Computed values

palladium indium boride (Pd20In4B3) (P-3m1)
functional: DFT-r2SCAN
bulk modulus B_0: 167 GPa

Mg3Al14O24 (Cm)
functional: DFT-r2SCAN
mean atomic volume: 9 Å3/atom

Nb2N3 (Ia-3)
functional: DFT-r2SCAN
density: 6.48 g/cm^3
ΔE vs. competing phases: 85 meV per atom
cohesive energy (E_coh): 6.50 eV atom⁻¹
N(E_F): 0.53 per eV per atom

yttrium ruthenium silicide (Y2RuSi) (Amm2)
functional: DFT-r2SCAN
average energy of a set of vacancies: 2.00 eV

Ag7InP8N16 (P-4), (111) surface
functional: DFT-r2SCAN
surface energy γ: 1.0 J/m²

magnesium zinc sulfide (MgZn3S4) (P-43m)
functional: r2SCAN+rVV10
bulk modulus B_0: 75 GPa

strontium vanadium oxide (SrV2O4) (Pmmn)
functional: DFT-r2SCAN
formation energy per atom: -2.8 eV atom⁻¹

BiAsSe3 (P2_1/c)
functional: vdW-DF-cx
density: 6.69 g/cm^3
ΔE vs. competing phases: 55 meV per atom

silver mercury tin telluride (Ag2HgSnTe4) (I-4)
functional: r2SCAN+rVV10
elongation of the Wulff polyhedron: 1.1
Wulff shape flatness: 1
percentage area of the main crystallographic form in the equilibrium habit: 67 %
weighted surface energy of the Wulff shape: 0.37 J/m²
nanoparticle formation energy (size 5 nm): -0.045 eV atom⁻¹
Wulff shape sphericity Ψ: 0.93

Hf4C3O (Pm-3m)
functional: DFT-r2SCAN
weighted surface energy of the Wulff shape: 1.70 J/m²
percentage area of the main crystallographic form in the equilibrium habit: 100 %
Wulff shape flatness: 1
elongation of the Wulff polyhedron: 1
Wulff shape sphericity Ψ: 0.81
nanoparticle formation energy (size 5 nm): -1.308 eV atom⁻¹

cerium zirconium nitride (CeZr2N4) (C2/m)
functional: DFT-r2SCAN
formation energy per atom: -1.7 eV atom⁻¹

SnGe2Si (Pc), neutral tin vacancy (V_Sn), Sn-rich conditions
functional: DFT-r2SCAN
defect formation enthalpy ΔH_f: 3.2 eV

Sr8Mn7TaSe8O48 (C2)
functional: r2SCAN+U
mean atomic volume: 13 Å3/atom

Zr6SiBr12 (R-3)
functional: r2SCAN+rVV10
density: 4.93 g/cm^3
ΔE vs. competing phases: 88 meV per atom
cohesive energy (E_coh): 4.52 eV atom⁻¹

Pt-In-Sn compound Pt4InSn3 (P6_3/mmc), (11-20) surface plane
functional: DFT-r2SCAN
surface energy γ: 1.2 J/m²

Sc7Pd39BeSn8Si (Imm2)
functional: DFT-PBEsol
formation energy per atom: -0.7 eV atom⁻¹